Computed values

- Ni₂GdO₄ (Fd-3m, No. 227): r2SCAN+U number of electrons in occupied 2p states per O atom 5.0, band center ε_2p − EF of occupied O states -3.16 eV
- GaNi₂Co₅ (Amm2, No. 38): DFT-r2SCAN number of electrons in occupied 3d states per Co atom 7.7, band center ε_3d − EF of occupied Co states -2.78 eV, number of electrons in occupied 3d states per Ni atom 8.9, band center ε_3d − EF of occupied Ni states -2.18 eV, number of electrons in occupied 4s states per Ga atom 1.3, band center ε_4s − EF of occupied Ga states -8.03 eV